Calculated properties

Within PET-MAD-S 1.6 (machine-learned potential), As$_4$GaSb$_3$ in P3m1 (pressurized to 3 GPa) is found to have a mean atomic volume of 27 Å³/atom. Within rev-vdW-DF2, C$_3$Ge$_2$HfSi$_4$ in R3m is found to have a mean atomic volume of 15 Å³/atom.